* gold (Fm-3m, No. 225), decohesion between adjacent (110) planes, stepped cleavage surface, 2.92 Å × 8.25 Å surface cell: PBEsol on rescaled r2SCAN geometries (remark: not checked against measurements) relaxed W_sep (two-surface total, lowest-energy r2SCAN geometry found) 2.32 J/m2
* elemental rhodium (Fm-3m, No. 225), brittle cleavage along a (111) sheet of Pb solutes occupying Rh lattice sites, Pb coverage 4.0 atoms nm⁻² or 1 per 4 primitive 1×1 cells, no net cell charge, cleavage through a 2.19 Å interlayer gap: PBEsol on rescaled r2SCAN geometries (remark: not checked against measurements; may be of another magnetic state) relaxed cleavage energy (sum over both faces) 3.40 J/m2
* Al1 C1 Ti2 (P63/mmc, No. 194), decohesion between adjacent (11-20) planes, MAX-phase structure, cut between atomic planes 1.53 Å apart, with Ti, Al and C outermost on both sides: PBEsol on rescaled r2SCAN geometries (remark: not checked against measurements; may depend on the slab's thickness) relaxed work of separation W_sep in the 1×1 surface cell (both surfaces combined) 5.34 J/m2
* Co (P63/mmc), cleavage through a sheet of Hf on Co sites in the (0001) plane, 4.78 Hf per nm² or 1 per 4 primitive cells of the plane, neutral cell, cut between atomic planes 1.98 Å apart: r2SCAN on rescaled PBEsol geometries (remark: not checked against measurements) relaxed cleavage energy (sum over both faces) 3.84 J/m2
* iron monoaluminide (Pm-3m, No. 221), decohesion between adjacent (111) planes, stepped cleavage surface, 4.02 Å × 6.96 Å surface cell: RPBE on rescaled r2SCAN geometries (remark: not checked against measurements) relaxed W_sep (two-surface total, lowest-energy r2SCAN geometry found) 4.75 J/m2
* titanium(IV) oxide (P42/mnm, No. 136), decohesion between adjacent (101) planes, rutile-type structure, cut between atomic planes 0.97 Å apart, with O outermost on both sides, reconstructed in a cell of 5.46 × 9.19 Å: r2SCAN meta-GGA (remark: not checked against measurements; may depend on the slab's thickness) relaxed W_sep (two-surface total, lowest-energy r2SCAN geometry found) 1.612 J/m2
* SrTiO3 (Pm-3m), cleavage on the (111) plane, cubic perovskite structure, with a stepped cut in a cell of 5.52 × 9.57 Å: HSE06 on r2SCAN geometries (remark: not checked against measurements; in r2SCAN the structure is unstable, or nearly so, even before it's strained; may depend on the slab's thickness) relaxed W_sep (two-surface total, lowest-energy r2SCAN geometry found) 2.46 J/m2
* Ni3Si (Pm-3m), cleavage on the (100) plane, L12 structure, cut between atomic planes 1.73 Å apart, with Ni and Si outermost on one side and Ni on the other: RPBE on rescaled r2SCAN geometries (remark: not checked against measurements) relaxed work of separation W_sep in the 1×1 surface cell (both surfaces combined) 4.28 J/m2, unrelaxed cleavage energy (total for both faces) 4.49 J/m2, critical stress σc for rigid cleavage, estimated at the r²SCAN peak-stress opening 31.8 GPa
* TiC (Fm-3m), cleavage on the (211) plane, a cut that shares one atomic plane's atoms between the two sides, with C outermost on one side and Ti on the other: r2SCAN meta-GGA (remark: not checked against measurements; may depend on the slab's thickness; r2SCAN probably overstates the clean faces' magnetism; the clean faces are a reconstruction, which may need heat to form) relaxed work of separation W_sep in the 1×1 surface cell (both surfaces combined) 6.46 J/m2
* SiO2 (P3121), cleavage on the (01-12) plane, α-quartz structure, cut between atomic planes 0.23 Å apart, with O outermost on one side and Si on the other: r2SCAN meta-GGA (remark: not checked against measurements; a lower magnetic state may have been missed; may depend on the slab's thickness; the slab may have begun to change phase, so it may depend on the thickness; the clean faces are a reconstruction, which may need heat to form; the indices depend on the axes' setting, which may be turned 180° about c from the usual one) relaxed work of separation W_sep in the 1×1 surface cell (both surfaces combined) 2.65 J/m2
* platinum monosilicide (Pnma, No. 62), decohesion between adjacent (100) planes, isostructural with MnP, b axis shortest and c longest, split between layers 0.81 Å apart to give two silicon-terminated surfaces: PBEsol on rescaled r2SCAN geometries (remark: not checked against measurements; in r2SCAN the structure is unstable, or nearly so, even before it's strained) relaxed work of separation W_sep in the 1×1 surface cell (both surfaces combined) 3.48 J/m2, unrelaxed cleavage energy (total for both faces) 3.82 J/m2
* elemental iron (Im-3m, No. 229), brittle cleavage along a (100) sheet of Si solutes occupying Fe lattice sites, Si coverage 3.22 atoms nm⁻² or 1 per 4 primitive 1×1 cells, no net cell charge, cleavage through a 1.39 Å interlayer gap: r2SCAN+rVV10 on rescaled PBEsol geometries (remark: not checked against measurements) relaxed cleavage energy (sum over both faces) 5.30 J/m2
* BN (F-43m), cleavage on the (100) plane, with a stepped cut in a cell of 5.11 × 5.11 Å: HSE06 on r2SCAN geometries (remark: not checked against measurements; may depend on the slab's thickness) relaxed W_sep (two-surface total, lowest-energy r2SCAN geometry found) 9.95 J/m2